Relaxed structures from a DFT study of C on N's site at the threading edge (a-type) dislocation in AlN (P63mc)

They can include metastable forms and reference structures, such as a clean host or a free molecule. Learned potentials proposed many of the starting structures, and made any amorphous part.

The defect in the dipole's cell (Al340CN339, charge +1), relaxed in r2SCAN:
680
Lattice="26.4386 0 -0.0002 1.6211 26.9622 -0.0001 0 0 9.9566" pbc="T T T"
Al 23.75 13.565 -0.001
Al 26.714 13.628 -0.001
Al 25.228 16.213 0
Al 22.335 16.347 0.002
Al 23.894 18.944 0.033
Al 21.111 19.254 0.002
Al 23.378 21.799 0.008
Al 26.472 19.137 0.083
N 11.909 8.887 1.838
N 9.057 9.107 1.818
N 10.56 11.678 1.849
N 27.518 21.995 1.769
N 22.092 0.135 1.897
N 25.347 0.149 1.895
N 2.225 0.298 1.891
N 18.816 0.256 1.896
N 15.511 0.446 1.895
N 5.563 0.482 1.891
N 12.197 0.639 1.897
N 8.898 0.703 1.9
N 0.507 2.847 1.893
N 20.511 2.841 1.893
N 23.721 2.8 1.891
N 3.788 2.985 1.894
N 17.267 2.97 1.893
N 7.13 3.201 1.887
N 13.973 3.156 1.896
N 10.602 3.382 1.905
N 22.151 5.492 1.888
N 25.295 5.489 1.888
N 2.01 5.569 1.889
N 19.001 5.574 1.89
N 5.177 5.736 1.878
N 15.823 5.728 1.893
N 12.602 5.959 1.898
N 9.44 6.445 1.885
N 20.694 8.239 1.882
N 23.734 8.182 1.883
N 26.78 8.222 1.883
N 3.364 8.357 1.882
N 17.685 8.38 1.881
N 6.332 8.547 1.876
N 14.734 8.581 1.873
N 22.254 10.917 1.878
N 25.236 10.898 1.878
N 1.767 11.012 1.879
N 19.3 11.061 1.879
N 4.692 11.231 1.879
N 16.376 11.259 1.876
N 13.484 11.496 1.864
N 7.537 11.578 1.859
N 23.752 13.582 1.873
N 26.701 13.648 1.875
N 20.827 13.73 1.878
N 3.157 13.91 1.884
N 17.918 13.946 1.879
N 6.055 14.172 1.872
N 15.003 14.151 1.873
N 9.043 14.309 1.866
N 12.055 14.306 1.866
N 25.224 16.227 1.853
N 22.338 16.363 1.876
N 1.621 16.583 1.892
N 19.458 16.626 1.883
N 4.55 16.8 1.878
N 16.529 16.821 1.879
N 7.53 16.955 1.874
N 10.55 17.009 1.873
N 13.564 16.962 1.874
N 23.855 18.945 1.87
N 21.086 19.282 1.883
N 2.948 19.411 1.873
N 18.145 19.474 1.882
N 5.952 19.582 1.879
N 15.137 19.613 1.881
N 9.012 19.675 1.879
N 12.084 19.684 1.879
N 23.409 21.762 1.918
N 20.1 22.019 1.894
N 4.172 22.127 1.879
N 16.887 22.202 1.891
N 7.365 22.282 1.884
N 10.541 22.347 1.886
N 13.707 22.32 1.888
N 25.34 24.384 1.905
N 21.996 24.5 1.901
N 2.276 24.576 1.887
N 18.672 24.714 1.896
N 5.615 24.788 1.889
N 15.393 24.898 1.894
N 8.908 24.956 1.891
N 12.145 24.999 1.893
N 26.437 19.284 1.961
Al 22.106 1.953 2.473
Al 25.337 1.968 2.472
Al 2.174 2.098 2.473
Al 18.86 2.062 2.474
Al 15.578 2.243 2.473
Al 5.482 2.256 2.479
Al 8.901 2.531 2.474
Al 12.25 2.451 2.472
Al 0.452 4.65 2.477
Al 20.555 4.645 2.475
Al 23.721 4.604 2.475
Al 3.626 4.776 2.482
Al 17.371 4.768 2.475
Al 14.145 4.951 2.472
Al 10.818 5.21 2.467
Al 22.196 7.289 2.479
Al 25.268 7.285 2.48
Al 1.895 7.366 2.482
Al 19.141 7.372 2.479
Al 4.927 7.522 2.489
Al 16.125 7.521 2.479
Al 13.178 7.724 2.475
Al 7.939 7.804 2.489
Al 10.41 8.056 2.451
Al 20.735 10.029 2.48
Al 23.739 9.968 2.481
Al 26.753 10.009 2.482
Al 3.297 10.149 2.482
Al 17.772 10.178 2.478
Al 6.241 10.372 2.471
Al 14.845 10.378 2.473
Al 11.963 10.643 2.468
Al 9.077 10.79 2.466
Al 22.251 12.691 2.483
Al 25.243 12.668 2.484
Al 1.779 12.791 2.483
Al 19.309 12.851 2.48
Al 4.693 13.034 2.476
Al 16.394 13.057 2.475
Al 7.582 13.33 2.476
Al 13.484 13.272 2.473
Al 10.552 13.42 2.474
Al 23.745 15.33 2.489
Al 26.732 15.403 2.49
Al 20.823 15.505 2.485
Al 3.164 15.707 2.483
Al 17.93 15.743 2.479
Al 6.083 15.943 2.478
Al 15.005 15.937 2.475
Al 9.055 16.077 2.475
Al 12.047 16.074 2.475
Al 25.236 17.92 2.503
Al 22.373 18.114 2.496
Al 1.551 18.382 2.502
Al 19.544 18.419 2.483
Al 4.502 18.576 2.479
Al 16.596 18.611 2.477
Al 7.509 18.733 2.474
Al 13.592 18.743 2.474
Al 10.552 18.788 2.474
Al 24.739 20.463 2.483
Al 21.606 21.014 2.478
Al 2.666 21.156 2.451
Al 18.421 21.247 2.471
Al 5.819 21.36 2.464
Al 15.26 21.396 2.471
Al 8.973 21.458 2.47
Al 12.117 21.469 2.471
Al 23.617 23.581 2.475
Al 27.069 23.705 2.465
Al 20.265 23.803 2.474
Al 4.015 23.902 2.462
Al 16.983 23.99 2.472
Al 7.304 24.069 2.467
Al 10.537 24.138 2.47
Al 13.746 24.113 2.471
Al 25.336 26.238 2.469
Al 22.045 26.317 2.472
Al 2.221 26.393 2.462
Al 18.738 26.509 2.473
Al 5.558 26.574 2.47
Al 15.436 26.698 2.471
Al 8.895 26.757 2.469
Al 12.158 26.805 2.47
Al 6.659 4.848 2.574
N 10.46 8.024 4.313
N 11.967 10.625 4.341
N 9.086 10.77 4.32
N 10.551 13.405 4.346
N 25.228 17.866 4.345
N 22.109 1.964 4.382
N 25.34 1.985 4.381
N 2.177 2.128 4.379
N 18.863 2.078 4.382
N 5.493 2.298 4.383
N 15.582 2.264 4.383
N 12.249 2.475 4.39
N 8.895 2.562 4.395
N 23.722 4.611 4.377
N 0.451 4.661 4.377
N 20.559 4.651 4.377
N 3.634 4.796 4.376
N 17.379 4.775 4.378
N 6.786 4.961 4.351
N 14.159 4.959 4.379
N 10.835 5.213 4.387
N 22.198 7.285 4.371
N 25.268 7.283 4.372
N 1.893 7.361 4.371
N 19.149 7.363 4.37
N 4.913 7.509 4.366
N 16.146 7.504 4.365
N 7.906 7.719 4.363
N 13.216 7.695 4.356
N 20.731 10.015 4.368
N 23.74 9.959 4.369
N 26.758 9.999 4.369
N 3.306 10.133 4.367
N 17.769 10.16 4.367
N 6.249 10.344 4.368
N 14.843 10.356 4.362
N 22.244 12.674 4.366
N 25.248 12.656 4.368
N 1.797 12.771 4.368
N 19.299 12.833 4.368
N 4.71 13.013 4.369
N 16.384 13.036 4.366
N 7.597 13.312 4.352
N 13.475 13.256 4.357
N 23.741 15.305 4.362
N 26.748 15.377 4.367
N 20.821 15.492 4.369
N 3.176 15.687 4.373
N 17.924 15.723 4.37
N 6.091 15.933 4.364
N 14.998 15.921 4.365
N 9.058 16.068 4.359
N 12.043 16.064 4.359
N 22.399 18.108 4.362
N 1.551 18.348 4.376
N 19.561 18.403 4.373
N 4.488 18.578 4.371
N 16.604 18.6 4.372
N 7.504 18.732 4.368
N 13.593 18.738 4.369
N 10.549 18.786 4.367
N 24.838 20.554 4.4
N 21.657 21.025 4.401
N 2.606 21.182 4.362
N 18.444 21.252 4.388
N 5.799 21.372 4.374
N 15.268 21.402 4.38
N 8.966 21.468 4.375
N 12.117 21.476 4.376
N 23.634 23.597 4.393
N 27.088 23.702 4.37
N 20.277 23.82 4.389
N 4.001 23.93 4.378
N 16.988 24.007 4.385
N 7.299 24.091 4.38
N 13.747 24.129 4.382
N 10.535 24.155 4.379
N 25.345 26.246 4.387
N 22.049 26.335 4.387
N 2.226 26.429 4.372
N 18.74 26.532 4.385
N 5.556 26.607 4.38
N 15.435 26.721 4.385
N 8.894 26.785 4.385
N 12.156 26.827 4.385
Al 7.133 3.265 4.946
Al 5.205 5.742 4.942
Al 12.629 5.968 4.942
Al 9.482 6.519 4.927
Al 11.919 8.864 4.949
Al 9.078 9.058 4.936
Al 22.088 0.164 4.96
Al 25.35 0.19 4.959
Al 2.24 0.349 4.959
Al 18.809 0.285 4.961
Al 5.57 0.523 4.958
Al 15.507 0.475 4.961
Al 8.903 0.726 4.957
Al 12.197 0.664 4.959
Al 23.72 2.822 4.96
Al 0.509 2.875 4.958
Al 20.509 2.861 4.96
Al 3.793 3.019 4.953
Al 17.267 2.991 4.958
Al 13.977 3.18 4.956
Al 10.61 3.406 4.954
Al 22.151 5.5 4.962
Al 25.294 5.498 4.962
Al 2.01 5.58 4.959
Al 19.005 5.58 4.959
Al 15.836 5.733 4.953
Al 20.693 8.231 4.966
Al 23.734 8.177 4.967
Al 26.781 8.217 4.967
Al 3.367 8.348 4.967
Al 17.689 8.367 4.964
Al 6.347 8.52 4.959
Al 14.744 8.559 4.961
Al 22.247 10.9 4.971
Al 25.24 10.882 4.973
Al 1.781 10.993 4.972
Al 19.29 11.042 4.967
Al 4.711 11.206 4.965
Al 16.365 11.236 4.964
Al 7.565 11.546 4.96
Al 13.475 11.475 4.959
Al 10.558 11.652 4.956
Al 23.746 13.554 4.978
Al 26.717 13.617 4.979
Al 20.815 13.708 4.972
Al 3.18 13.879 4.969
Al 17.902 13.921 4.967
Al 6.08 14.147 4.967
Al 14.988 14.128 4.964
Al 9.052 14.293 4.961
Al 12.047 14.288 4.961
Al 25.224 16.176 4.993
Al 22.337 16.343 4.981
Al 1.639 16.533 4.98
Al 19.449 16.601 4.972
Al 4.565 16.78 4.973
Al 16.521 16.8 4.969
Al 7.54 16.942 4.966
Al 13.558 16.947 4.966
Al 10.552 16.999 4.964
Al 23.896 18.937 4.987
Al 26.405 19.105 4.977
Al 21.108 19.257 4.985
Al 2.932 19.396 4.99
Al 18.158 19.458 4.975
Al 5.951 19.576 4.97
Al 15.141 19.604 4.969
Al 9.013 19.673 4.966
Al 12.085 19.68 4.966
Al 23.422 21.782 4.964
Al 20.108 22.032 4.975
Al 4.181 22.152 4.971
Al 16.89 22.212 4.968
Al 7.367 22.295 4.965
Al 13.709 22.329 4.965
Al 10.543 22.356 4.963
Al 25.328 24.429 4.966
Al 21.988 24.533 4.967
Al 2.317 24.668 4.967
Al 18.668 24.74 4.966
Al 5.627 24.825 4.963
Al 15.39 24.919 4.963
Al 8.915 24.979 4.961
Al 12.146 25.016 4.961
Al 27.569 22.073 5.084
N 11.909 8.887 6.817
N 9.057 9.107 6.796
N 13.484 11.496 6.842
N 7.538 11.579 6.837
N 10.56 11.678 6.827
N 9.043 14.31 6.844
N 12.055 14.307 6.844
N 26.443 19.214 6.825
N 22.094 0.139 6.875
N 25.35 0.159 6.874
N 2.231 0.311 6.871
N 18.816 0.257 6.875
N 15.511 0.446 6.873
N 5.564 0.483 6.869
N 12.198 0.639 6.875
N 8.898 0.703 6.878
N 20.511 2.842 6.871
N 23.721 2.804 6.87
N 0.508 2.851 6.871
N 3.79 2.99 6.873
N 17.267 2.97 6.872
N 7.131 3.202 6.865
N 13.973 3.156 6.874
N 10.602 3.382 6.883
N 22.151 5.493 6.867
N 25.295 5.49 6.867
N 2.01 5.571 6.867
N 19 5.574 6.868
N 5.178 5.738 6.856
N 15.823 5.728 6.871
N 12.602 5.959 6.877
N 9.44 6.445 6.864
N 20.694 8.239 6.861
N 23.734 8.182 6.861
N 26.78 8.222 6.861
N 3.364 8.357 6.861
N 17.685 8.381 6.859
N 6.332 8.547 6.854
N 14.734 8.581 6.851
N 22.254 10.918 6.857
N 25.236 10.899 6.857
N 1.767 11.012 6.858
N 19.3 11.062 6.857
N 4.693 11.23 6.857
N 16.376 11.259 6.854
N 23.751 13.583 6.854
N 26.701 13.649 6.856
N 20.829 13.734 6.857
N 3.159 13.908 6.861
N 17.918 13.947 6.858
N 6.055 14.173 6.851
N 15.003 14.151 6.851
N 25.219 16.229 6.851
N 22.343 16.378 6.856
N 1.627 16.575 6.869
N 19.458 16.628 6.861
N 4.55 16.802 6.857
N 16.53 16.821 6.857
N 7.531 16.956 6.853
N 10.55 17.01 6.851
N 13.564 16.963 6.853
N 23.868 19.011 6.85
N 21.089 19.286 6.865
N 2.944 19.419 6.859
N 18.148 19.473 6.861
N 5.95 19.585 6.857
N 15.138 19.613 6.859
N 9.011 19.676 6.857
N 12.084 19.684 6.858
N 23.44 21.777 6.868
N 20.114 22.017 6.88
N 27.417 21.956 6.863
N 4.159 22.128 6.863
N 16.891 22.201 6.871
N 7.361 22.281 6.865
N 10.54 22.347 6.865
N 13.708 22.32 6.867
N 25.344 24.398 6.881
N 22 24.503 6.884
N 2.291 24.618 6.87
N 18.674 24.713 6.875
N 5.615 24.791 6.868
N 15.393 24.898 6.872
N 8.907 24.956 6.87
N 12.145 24.999 6.871
Al 24.944 20.548 7.314
Al 12.25 2.451 7.45
Al 10.818 5.21 7.446
Al 10.41 8.056 7.43
Al 6.242 10.372 7.449
Al 11.963 10.643 7.446
Al 9.077 10.79 7.444
Al 25.233 17.953 7.446
Al 21.658 21.018 7.429
Al 2.602 21.175 7.434
Al 18.432 21.246 7.448
Al 5.806 21.361 7.447
Al 15.263 21.396 7.449
Al 8.97 21.458 7.448
Al 12.117 21.468 7.449
Al 23.63 23.575 7.439
Al 27.089 23.682 7.432
Al 20.271 23.802 7.449
Al 4.006 23.908 7.442
Al 16.985 23.989 7.45
Al 7.302 24.069 7.446
Al 10.537 24.138 7.449
Al 13.747 24.113 7.449
Al 25.341 26.239 7.446
Al 22.047 26.318 7.448
Al 5.557 26.577 7.449
Al 15.436 26.697 7.449
Al 8.895 26.757 7.448
Al 12.159 26.805 7.448
Al 22.107 1.954 7.451
Al 25.338 1.972 7.451
Al 2.176 2.104 7.453
Al 18.861 2.062 7.451
Al 15.579 2.243 7.451
Al 5.483 2.257 7.458
Al 8.901 2.531 7.453
Al 20.555 4.646 7.453
Al 23.721 4.606 7.454
Al 0.452 4.652 7.455
Al 3.627 4.779 7.46
Al 17.371 4.768 7.453
Al 14.145 4.951 7.451
Al 22.195 7.289 7.457
Al 25.268 7.286 7.458
Al 1.896 7.367 7.461
Al 19.141 7.372 7.458
Al 4.927 7.523 7.467
Al 16.125 7.521 7.457
Al 13.178 7.724 7.454
Al 7.939 7.804 7.466
Al 20.735 10.03 7.459
Al 23.739 9.969 7.46
Al 26.753 10.01 7.461
Al 3.297 10.15 7.46
Al 17.773 10.179 7.456
Al 14.846 10.379 7.451
Al 22.251 12.692 7.462
Al 25.242 12.67 7.462
Al 1.779 12.792 7.462
Al 19.31 12.853 7.458
Al 4.694 13.034 7.454
Al 16.395 13.057 7.453
Al 7.582 13.33 7.455
Al 13.484 13.272 7.451
Al 10.552 13.42 7.452
Al 23.743 15.333 7.468
Al 26.732 15.408 7.467
Al 20.828 15.514 7.461
Al 3.166 15.705 7.459
Al 17.931 15.744 7.456
Al 6.083 15.945 7.456
Al 15.005 15.937 7.454
Al 9.055 16.077 7.454
Al 12.047 16.074 7.453
Al 22.401 18.142 7.463
Al 1.535 18.384 7.457
Al 19.551 18.421 7.46
Al 4.496 18.582 7.456
Al 16.599 18.611 7.455
Al 7.507 18.735 7.452
Al 13.592 18.744 7.453
Al 10.551 18.788 7.452
Al 2.226 26.404 7.451
Al 18.739 26.508 7.451
Al 6.66 4.849 7.553
N 6.785 4.96 9.33
N 22.199 7.286 9.35
N 1.892 7.361 9.35
N 19.15 7.364 9.348
N 4.912 7.509 9.344
N 16.146 7.504 9.344
N 7.907 7.718 9.341
N 13.216 7.695 9.334
N 10.46 8.024 9.292
N 20.733 10.018 9.346
N 23.741 9.961 9.347
N 26.758 10.001 9.348
N 3.304 10.134 9.346
N 17.77 10.16 9.345
N 6.249 10.343 9.346
N 14.843 10.356 9.34
N 11.967 10.625 9.319
N 9.086 10.77 9.298
N 22.247 12.681 9.345
N 25.248 12.662 9.346
N 1.794 12.778 9.346
N 19.301 12.834 9.346
N 4.71 13.011 9.348
N 16.384 13.036 9.344
N 7.598 13.311 9.33
N 13.475 13.256 9.335
N 10.551 13.405 9.324
N 23.749 15.326 9.341
N 26.744 15.397 9.344
N 20.823 15.495 9.345
N 17.925 15.723 9.348
N 6.094 15.931 9.342
N 14.998 15.921 9.343
N 9.058 16.068 9.337
N 12.043 16.064 9.337
N 25.256 17.95 9.32
N 22.414 18.117 9.337
N 4.496 18.573 9.348
N 7.505 18.732 9.346
N 13.593 18.738 9.347
N 10.55 18.786 9.345
N 2.579 21.17 9.344
N 22.109 1.964 9.361
N 25.34 1.981 9.36
N 2.174 2.121 9.36
N 18.863 2.078 9.36
N 5.491 2.296 9.362
N 15.582 2.264 9.361
N 12.249 2.475 9.368
N 8.895 2.561 9.373
N 23.723 4.611 9.355
N 0.451 4.66 9.355
N 20.559 4.651 9.356
N 3.633 4.794 9.355
N 17.379 4.776 9.356
N 14.16 4.959 9.358
N 10.834 5.213 9.365
N 25.268 7.283 9.35
N 3.18 15.682 9.352
N 1.558 18.34 9.359
N 19.566 18.402 9.351
N 16.605 18.6 9.351
C 25.209 20.703 9.358
N 21.679 21.022 9.375
N 18.448 21.25 9.365
N 5.788 21.371 9.356
N 15.269 21.401 9.358
N 8.963 21.468 9.353
N 12.117 21.476 9.354
N 23.633 23.588 9.375
N 27.064 23.689 9.351
N 20.278 23.819 9.367
N 3.994 23.924 9.358
N 16.989 24.006 9.363
N 7.296 24.09 9.359
N 13.747 24.128 9.36
N 10.535 24.154 9.358
N 25.341 26.245 9.368
N 22.049 26.335 9.365
N 2.219 26.408 9.364
N 18.74 26.531 9.363
N 5.554 26.603 9.359
N 15.435 26.72 9.364
N 8.894 26.784 9.363
N 12.156 26.827 9.364
Al 27.317 21.897 9.833
Al 22.088 0.165 9.937
Al 25.35 0.184 9.935
Al 2.233 0.336 9.935
Al 18.808 0.286 9.939
Al 5.567 0.52 9.936
Al 15.507 0.475 9.939
Al 8.902 0.726 9.935
Al 12.197 0.664 9.937
Al 23.72 2.821 9.938
Al 0.509 2.873 9.937
Al 20.509 2.861 9.938
Al 3.79 3.015 9.931
Al 17.267 2.991 9.937
Al 13.977 3.18 9.934
Al 7.131 3.263 9.925
Al 10.61 3.406 9.932
Al 22.152 5.5 9.94
Al 25.295 5.498 9.94
Al 2.01 5.579 9.937
Al 19.005 5.581 9.937
Al 5.203 5.74 9.92
Al 15.836 5.733 9.931
Al 12.629 5.968 9.92
Al 9.483 6.519 9.905
Al 20.694 8.232 9.944
Al 23.734 8.179 9.945
Al 26.781 8.218 9.945
Al 3.367 8.349 9.945
Al 17.689 8.367 9.942
Al 6.347 8.519 9.937
Al 14.744 8.559 9.94
Al 11.919 8.864 9.927
Al 9.078 9.058 9.914
Al 22.249 10.904 9.949
Al 1.78 10.996 9.949
Al 19.29 11.042 9.946
Al 4.711 11.205 9.943
Al 16.365 11.236 9.942
Al 7.565 11.545 9.938
Al 13.475 11.475 9.937
Al 10.558 11.652 9.934
Al 3.182 13.878 9.948
Al 17.902 13.921 9.945
Al 6.081 14.146 9.944
Al 14.989 14.128 9.942
Al 9.052 14.293 9.939
Al 12.047 14.288 9.939
Al 4.568 16.778 9.949
Al 16.521 16.799 9.947
Al 7.541 16.942 9.944
Al 13.558 16.947 9.944
Al 10.552 16.999 9.942
Al 2.942 19.398 9.948
Al 5.952 19.577 9.947
Al 15.142 19.604 9.947
Al 9.013 19.673 9.944
Al 12.086 19.68 9.944
Al 20.107 22.031 9.945
Al 4.145 22.142 9.934
Al 16.891 22.211 9.945
Al 7.36 22.294 9.94
Al 13.709 22.328 9.942
Al 10.541 22.356 9.941
Al 25.334 24.425 9.934
Al 21.98 24.538 9.943
Al 2.285 24.615 9.928
Al 18.667 24.74 9.943
Al 5.619 24.818 9.937
Al 15.39 24.919 9.941
Al 8.913 24.978 9.938
Al 12.146 25.016 9.939
Al 25.24 10.886 9.951
Al 20.815 13.71 9.95
Al 1.649 16.534 9.955
Al 19.449 16.6 9.951
Al 18.159 19.456 9.952
